Simulation summary

Formula & Symmetry & Case & Functional & Remark & Result \\
\hline
half-Heusler ZrRhBi & - & (001) plane strained biaxially by +2%, remaining dimensions unchanged & DFT-PBEsol & - & calculated bandgap 0.88 eV \\
Ag$_{2}$Pd$_{3}$Zn & P4/mmm, #123 & - & PET-OMat-S (machine-learned potential) & - & enthalpy of formation -0.26 eV/atom \\
Sr$_{2}$PdAl$_{2}$Ga & P-6m2, #187 & - & DFT-PBEsol & - & speed of sound (shear waves, polycrystal) 2.452 km s⁻¹; Θ$_{D}$ (elastic) 277.2 K \\
GaAl$_{2}$BSb$_{4}$ & R3m, #160 & - & SCAN+rVV10 & - & N(E) within ~0.2 eV of E$_{F}$ 0.032 states/eV per atom \\
Ti3N & P6322 & - & DFT-PBEsol & - & elastic modulus C$_{44}$ 75.97 GPa; ν$_{H}$ 0.305; longitudinal sound speed in the polycrystalline material 7.466 km s⁻¹; speed of sound (shear waves, polycrystal) 3.957 km s⁻¹; Θ$_{D}$ (elastic) 553.5 K \\
Sr$_{2}$SbH & P4/nmm, #129 & - & PET-MAD-S 1.6 (machine-learned potential) & - & isotropic shear modulus μ (Hill approximation) 22.17 GPa; E$_{VRH}$ 55.18 GPa; elastic modulus C$_{11}$ 69.91 GPa; elastic modulus C$_{12}$ 19.56 GPa; elastic modulus C$_{13}$ 13.99 GPa; elastic modulus C$_{33}$ 90.15 GPa \\
CoPd5 & P-62m & +1.5% biaxial strain in the (10-10) plane & PET-OMat-S (machine-learned potential) & without LO-TO splitting & top zone-centre optical mode 202 1/cm \\
V$_{2}$CuAl & I4/mmm, #139 & - & DFT-PBEsol & - & incompressibility 173 GPa \\